Calculated properties

Formula, Space group, Method, Average volume per atom [Å3/atom]
SrCaPd2Zn, "Imm2, no. 44", r2SCAN meta-GGA, 22.6